amorphous InGaZnO4 (cooled at 3 K/ps), In atom (bonded to 5 O at 2.04 to 2.43 Å), defect-free, quenched sample 2 | LAK on r²SCAN geometries (remark: such values missed their lab check, which had only other elements; a learned potential made the glass) | ¹¹⁵In C_Q: 224 MHz
a-In-Ga-O (cation ratio In:Ga = 3:1), In atom (bonded to 6 O; 3.57 Å from the defect) at interstitial H (charge -1; as a hydroxyl; nearest metals In at 2.6 Å, Ga at 2.6 Å, In at 2.8 Å, In at 2.8 Å and In at 3.1 Å) | LAK on r²SCAN geometries (remark: such values missed their lab check, which had only other elements; a learned potential made the glass; it may ionize in a larger cell; metals trap two of the electrons, and in HSE06 such forms are almost never as stable as charge +1; includes a lasting rearrangement of the glass) | ¹¹⁵In C_Q: -109 MHz
a-InGaZnO (In:Ga:Zn = 10:1:1), In atom (neighbours O at 2.08, 2.10, 2.13, 2.14 and 2.42 Å; nearest metal In at 3.16 Å; 3.72 Å from the defect) at interstitial H (charge +1; as a hydroxyl; nearest metals In at 2.6 Å, In at 2.6 Å, In at 3.0 Å, In at 3.1 Å and In at 3.2 Å) | r²SCAN (remark: such values missed their lab check, which had only other elements; a learned potential made the glass; includes a lasting rearrangement of the glass) | ¹¹⁵In C_Q: -252 MHz | EFG tensor asymmetry: 0.68
a-InGaZnO (In:Ga:Zn = 4:2:3), In atom (bonded to 5 O; 3.21 Å from the defect) at interstitial H (charge -1; as H on metal; nearest metals Zn at 1.7 Å, In at 2.0 Å, Ga at 2.5 Å, Zn at 3.0 Å and In at 3.1 Å) | HSE06 on r²SCAN geometries (remark: such values missed their lab check, which had only other elements; a learned potential made the glass; usually not the lowest form at this charge; includes a lasting rearrangement of the glass) | ¹¹⁵In C_Q: 284 MHz
a-InGaZnO (In:Ga:Zn = 2:1:2), In atom (bonded to 6 O; 3.78 Å from the defect) at an O vacancy holding one H (charge +1; as H on metal; the missing O was bonded to 1 In, 1 Ga and 1 Zn; nearest metals Ga at 1.6 Å, Zn at 2.0 Å, In at 2.4 Å, Zn at 3.5 Å and Zn at 3.7 Å) | HSE06 on r²SCAN geometries (remark: such values missed their lab check, which had only other elements; a learned potential made the glass) | ¹¹⁵In C_Q: 160 MHz
a-InGaZnO (In:Ga:Zn = 2:1:1), In atom (bonded to 6 O; 3.79 Å from the defect) at an O vacancy (charge 0; the missing O was bonded to 1 In and 2 Ga; nearest metals Ga at 1.6 Å, Ga at 1.6 Å, In at 2.1 Å, Zn at 3.2 Å and In at 3.2 Å) | HSE06 on r²SCAN geometries (remark: such values missed their lab check, which had only other elements; a learned potential made the glass) | ¹¹⁵In C_Q: -107 MHz
a-InGaZnO (In:Ga:Zn = 3:1:2), In atom (bonded to 6 O at 1.99 to 2.54 Å), no defects, quench #7 | r²SCAN (remark: such values missed their lab check, which had only other elements; a learned potential made the glass) | ¹¹⁵In C_Q: -430 MHz | EFG tensor asymmetry: 0.58